DFT results

Ba2CrNpO6 in Fm-3m | r2SCAN+U | magnetization M: 0.10 μB per atom
SnBaAg2S4 in I-42m | HSE06 | theoretical minimum direct band gap: 2.37 eV | ρ_calc: 4.91 g cm⁻³; vs experiment: SnBaAg2S4 (orthorhombic, I222): density 5.003 g/cm³ (single crystal, X-ray density)
wolframite-type NbFeO4 | r2SCAN+rVV10 | enthalpy of formation: -2.44 eV per atom
NbTi2Mg2N5 in I41/a | r2SCAN | K0: 242 GPa
IrRhO4 in P21/c | r2SCAN | ρ_calc: 9.47 g cm⁻³ | ΔE vs. competing phases: 6 meV per atom | crystal binding energy relative to isolated atoms: 4.96 eV per atom | N(EF): 0.52 per eV per atom
Bi3SbTe3 in R3m | r2SCAN+D3 | ρ_calc: 7.90 g cm⁻³ | ΔE vs. competing phases: 2 meV per atom | N(EF): 0.02 per eV per atom
PaSe2Cl in Cmcm | optB86b-vdW | cell volume per atom: 25.4 Å³ per atom
SnH4 in I41/a | HSE06 | theoretical E_gap: 6.27 eV
Tc2CrNaO6 in R3 | r2SCAN+U | magnetization M: 0.00 μB per atom
Cs2AgAuBr6 in I4/mmm | r2SCAN+rVV10 | ρ_calc: 5.31 g cm⁻³ | ΔE vs. competing phases: -11 meV per atom | crystal binding energy relative to isolated atoms: 2.82 eV per atom
Pt5Si2 in Immm | r2SCAN | enthalpy of formation: -0.68 eV per atom
Ag2MgGd in Fm-3m | r2SCAN+rVV10 | enthalpy of formation: -0.24 eV per atom
WGaHg2O6 in Imm2, spin-unpolarized | r2SCAN | enthalpy of formation: -1.48 eV per atom
Cd2LaTlS4 in R-3m | r2SCAN+rVV10 | enthalpy of formation: -1.22 eV per atom
RbSbB2O6 in Pmn21 | r2SCAN | ρ_calc: 4.04 g cm⁻³ | ΔE vs. competing phases: 25 meV per atom | crystal binding energy relative to isolated atoms: 5.46 eV per atom
MnCr in P4/mmm | r2SCAN | K0: 92 GPa
ordered Cs0.5Rb0.5K2P in R-3m | HSE06 | theoretical E_gap: 1.92 eV
LuOCl in R-3m, orbitals: Cl Lu O | r2SCAN+D4 | monolayer VBM O(s) fraction: 0.0 % | O p contribution to the monolayer valence band maximum: 53 % | Cl s contribution to the monolayer conduction band minimum: 0.0 % | Cl p-orbital character of the CBM in the freestanding monolayer: 4 % | Lu s contribution to the monolayer conduction band minimum: 0.0 % | Lu d character at the conduction band minimum of the free-standing monolayer: 82 %
FeCsO2 in P212121 | r2SCAN+U | minimum optical phonon frequency at q = 0: 36 cm-1 | highest Γ-point phonon frequency without LO–TO splitting: 788 cm-1
ReK2F6 in P-3m1 | r2SCAN | magnetization M: 0.00 μB per atom
AgYSe2 in I41md | HSEsol | magnetization M: 0.00 μB per atom
zincblende CdS, start: r²SCAN | GW (G0W0 from r2SCAN) | theoretical E_gap: 2.40 eV; vs experiment: band gap 2.42 eV (sphalerite, 298 K)
Sn2MgLi4S7 in Cc | r2SCAN | magnetization M: 0.00 μB per atom
Li5Cr3O8 in P1 | r2SCAN+U | theoretical minimum direct band gap: 0.54 eV